{"compound": "α-cristobalite SiO₂(101) surface with 4.9 single silanol groups per nm²", "system": "band of the C-H stretch of CH bonded to two C and Hf (8 modes per cell) at the reacting site after the step O-H* + Hf(MeCp)2Me(OMe) → O-Hf(MeCp)2Me* + MeOH, 1.6 nm² cell", "method": "PBEsol", "remark": "the product may have lower forms", "average length of the stretching bonds [Å]": 1.091}